How well do first-principles methods describe Y2MgS4 (Cmc21)?

### Density
| source | value | notes |
|---|---|---|
| HSE | 3.64 g/cm³ | calculated |
| r²SCAN | 3.62 g/cm³ | calculated |
| lab | 3.63 g/cm³ | MnY2S4 type, X-ray |